First-principles data

[DFT-r2SCAN] amorphous In-Zn oxide (In:Zn = 2:1), O atom (bonded to 4 In; 2.75 Å from the defect) at interstitial H (charge -1; as H on metal; nearest metals In at 1.9 Å, In at 2.0 Å, In at 2.2 Å, In at 3.0 Å and Zn at 3.3 Å) (remark: such values missed their lab check; a learned potential made the glass; usually not the lowest form at this charge; includes a lasting rearrangement of the glass): NQCC C_Q for ¹⁷O = 1.84 MHz, EFG asymmetry parameter η = 0.38
[DFT-PBEsol] single platinum adatom at an A-type step, with its square microfacet, on Rh(111): step attachment energy at the ascending step edge, relative to the terrace (negative if bound to the step) = -1.234 eV
[r2SCAN+rVV10] rock salt Zn0.67Mg0.33O with Al on 4.17% of the cation sites and compensating vacancies on 2.08% of the cation sites, stress-free, one quasi-random Zn29Mg16Al2O48 cell: cell volume normalised by the number of cation sites = 18.83 Å3
[PBEsol on r2SCAN geometries] Ru2Al3 (I4/mmm), dissolved Ge, rich limits set by the pure elements or spontaneous vacancies, ignoring other compounds (remark: the same calculation in r2SCAN missed its lab check; this route is in doubt): equilibrium activation energy for diffusion by the Ru vacancy mechanism, relative to its most stable site (Ru-rich limit) = 7.94 eV, equilibrium activation energy for diffusion by the Al vacancy mechanism, relative to its most stable site (Ru-rich limit) = 2.80 eV, equilibrium activation energy for diffusion by the Ru vacancy mechanism, relative to its most stable site (Al-rich limit) = 3.47 eV, equilibrium activation energy for diffusion by the Al vacancy mechanism, relative to its most stable site (Al-rich limit) = 3.92 eV
[r2SCAN+rVV10] one Nb atom on suspended single-layer 1H-MoSe₂ with one O substituting for Se on the upper side, at the preferred binding site (remark: at its deepest site the atom has taken the place of one Mo, which it pushed off; a lower state that displaces an atom of the sheet isn't counted): nearest-neighbor Nb–Mo distance = 2.55 angstrom
[DFT-r2SCAN] non-crystalline In-Ga oxide of metal composition In:Ga = 2:1, O atom (bonded to 1 In and 2 Ga; to 2 In and 2 Ga without the defect; 3.93 Å from the defect) at interstitial H (charge -1; as a hydroxyl; nearest metals Ga at 2.5 Å, In at 2.6 Å, In at 2.7 Å, Ga at 2.8 Å and In at 3.5 Å) (remark: not checked against measurements; a learned potential made the glass; it may ionize in a larger cell; metals trap two of the electrons, and in HSE06 such forms are almost never as stable as charge +1; without the cell's charged background, about 0.2 eV higher per unit of positive charge; with the core hole its sign may differ): initial-state contribution to the O 1s binding energy shift from the average over O atoms in the defect-free film = -0.16 eV, initial-state O 1s core-level shift (CLS) from the same atom's binding energy in the pristine structure = -0.09 eV
[HSE06 on r2SCAN geometries] non-crystalline In-Ga oxide of metal composition In:Ga = 1:1, In atom (bonded to 6 O; to 5 O without the defect; 3.82 Å from the defect) at interstitial H (charge -1; as H on metal; nearest metals Ga at 1.8 Å, In at 2.1 Å, In at 2.3 Å, In at 3.0 Å and Ga at 3.3 Å) (remark: such values missed their lab check, which had only other elements; a learned potential made the glass; usually not the lowest form at this charge): indium-115 quadrupolar coupling C_Q = 342 MHz
[r2SCAN-D4/SMD//B3LYP-D4] the aqueous cleavage of the Ti-O bond of Ti(OSiH3)2(OH)-OSiH3 (a cluster model of a silicate of Ti) by H2O2 (keeping its O-O bond), 3 further explicit waters, etchant at 1 mol/L, a path on which the metal first binds the new group (remark: this method missed its lab check; includes the metal's uptake of water; the metal may hold too few waters; forms with a further bridge, which can be much lower, were left out): G(reactant complex) − G(separated reactants) at 25 °C = 9.0 kJ mol⁻¹, ΔG of TS1 for Ti-O bond formation at 25 °C with respect to the separate reactants = 21.5 kJ mol⁻¹, Gibbs free energy of the first intermediate (bond intact, new non-water ligand on the metal) relative to the separated reactants at 25 °C = 16.8 kJ mol⁻¹, free energy at 25 °C of the second activated complex (3 hydrogen transfers) relative to the sum of the individual reactant free energies = 19.5 kJ mol⁻¹, G_rel of intermediate 2 after coordination of a new non-water ligand to the metal and before bond cleavage (25 °C, reference: separated reactants) = -12.8 kJ mol⁻¹, Gibbs energy ΔG of transition state 3 (involving 2 hydrogen transfers) at 25 °C referenced to the reactants at infinite separation = -7.3 kJ mol⁻¹